Task: estimate the G0W0@ωB97X-D3(BJ)//ωB97X-D3(BJ) result for gaseous CH2(SiMe3)2 (name: bis(trimethylsilyl)methane).
Answer: binding energy of occupied level 1 (counted from the highest, with levels of like energy grouped) 10.0 eV, binding energy of occupied level 2 (counted from the highest, with levels of like energy grouped) 10.4 eV, binding energy of occupied level 3 (counted from the highest, with levels of like energy grouped) 10.7 eV, binding energy of occupied level 4 (counted from the highest, with levels of like energy grouped) 10.9 eV, binding energy of occupied level 5 (counted from the highest, with levels of like energy grouped) 11.7 eV and binding energy of occupied level 6 (counted from the highest, with levels of like energy grouped) 13.4 eV

Task: estimate the G0W0@ωB97X-D3(BJ)//ωB97X-D3(BJ) result for gaseous SeH(CF3) (name: hydrido(trifluoromethyl)selenium).
Answer: binding energy of occupied level 1 (counted from the highest, with levels of like energy grouped) 10.2 eV, binding energy of occupied level 2 (counted from the highest, with levels of like energy grouped) 12.9 eV, binding energy of occupied level 3 (counted from the highest, with levels of like energy grouped) 14.3 eV, binding energy of occupied level 4 (counted from the highest, with levels of like energy grouped) 15.5 eV, binding energy of occupied level 5 (counted from the highest, with levels of like energy grouped) 16.2 eV and binding energy of occupied level 6 (counted from the highest, with levels of like energy grouped) 17.2 eV

Task: estimate the G0W0@ωB97X-D3(BJ)//ωB97X-D3(BJ) result for gaseous Rh(NMe2)2 (name: bis(dimethylamido)rhodium) (remark: not checked against measurements).
Answer: binding energy of occupied level 1 (counted from the highest, with levels of like energy grouped) 7.2 eV, binding energy of occupied level 2 (counted from the highest, with levels of like energy grouped) 7.3 eV, binding energy of occupied level 3 (counted from the highest, with levels of like energy grouped) 7.7 eV, binding energy of occupied level 4 (counted from the highest, with levels of like energy grouped) 7.7 eV, binding energy of occupied level 5 (counted from the highest, with levels of like energy grouped) 8.2 eV and binding energy of occupied level 6 (counted from the highest, with levels of like energy grouped) 8.3 eV

Task: estimate the G0W0@ωB97X-D3(BJ)//ωB97X-D3(BJ) result for gaseous Y(SH)3 (name: tris(sulfanyl)yttrium) (remark: not checked against measurements).
Answer: binding energy of occupied level 1 (counted from the highest, with levels of like energy grouped) 10.0 eV, binding energy of occupied level 2 (counted from the highest, with levels of like energy grouped) 10.3 eV, binding energy of occupied level 3 (counted from the highest, with levels of like energy grouped) 11.0 eV, binding energy of occupied level 4 (counted from the highest, with levels of like energy grouped) 13.9 eV, binding energy of occupied level 5 (counted from the highest, with levels of like energy grouped) 21.6 eV and binding energy of occupied level 6 (counted from the highest, with levels of like energy grouped) 33.3 eV

Task: estimate the G0W0@ωB97X-D3(BJ)//ωB97X-D3(BJ) result for gaseous HfCpH2 (name: (cyclopentadienyl)dihydridohafnium) (remark: not checked against measurements).
Answer: binding energy of occupied level 1 (counted from the highest, with levels of like energy grouped) 6.5 eV, binding energy of occupied level 2 (counted from the highest, with levels of like energy grouped) 9.4 eV, binding energy of occupied level 3 (counted from the highest, with levels of like energy grouped) 9.5 eV, binding energy of occupied level 4 (counted from the highest, with levels of like energy grouped) 9.7 eV, binding energy of occupied level 5 (counted from the highest, with levels of like energy grouped) 10.0 eV and binding energy of occupied level 6 (counted from the highest, with levels of like energy grouped) 10.5 eV

Task: estimate the G0W0@ωB97X-D3(BJ)//ωB97X-D3(BJ) result for gaseous Mn(CO)2 (name: dicarbonylmanganese) (remark: not checked against measurements).
Answer: binding energy of occupied level 1 (counted from the highest, with levels of like energy grouped) 6.4 eV, binding energy of occupied level 2 (counted from the highest, with levels of like energy grouped) 7.9 eV, binding energy of occupied level 3 (counted from the highest, with levels of like energy grouped) 8.3 eV, binding energy of occupied level 4 (counted from the highest, with levels of like energy grouped) 9.0 eV, binding energy of occupied level 5 (counted from the highest, with levels of like energy grouped) 13.9 eV and binding energy of occupied level 6 (counted from the highest, with levels of like energy grouped) 15.2 eV

Q: What does G0W0@ωB97X-D3(BJ)//ωB97X-D3(BJ) give for gaseous HNsBu2 (name: di-sec-butylamine)?
A: The binding energy of occupied level 1 (counted from the highest, with levels of like energy grouped) is 8.6 eV, the binding energy of occupied level 2 (counted from the highest, with levels of like energy grouped) is 11.3 eV, the binding energy of occupied level 3 (counted from the highest, with levels of like energy grouped) is 11.6 eV, the binding energy of occupied level 4 (counted from the highest, with levels of like energy grouped) is 11.9 eV, the binding energy of occupied level 5 (counted from the highest, with levels of like energy grouped) is 12.1 eV and the binding energy of occupied level 6 (counted from the highest, with levels of like energy grouped) is 12.2 eV.

Q: What does G0W0@ωB97X-D3(BJ)//ωB97X-D3(BJ) give for gaseous phenol?
A: The binding energy of occupied level 1 (counted from the highest, with levels of like energy grouped) is 8.6 eV, the binding energy of occupied level 2 (counted from the highest, with levels of like energy grouped) is 9.4 eV, the binding energy of occupied level 3 (counted from the highest, with levels of like energy grouped) is 12.2 eV, the binding energy of occupied level 4 (counted from the highest, with levels of like energy grouped) is 12.9 eV, the binding energy of occupied level 5 (counted from the highest, with levels of like energy grouped) is 13.9 eV and the binding energy of occupied level 6 (counted from the highest, with levels of like energy grouped) is 14.2 eV.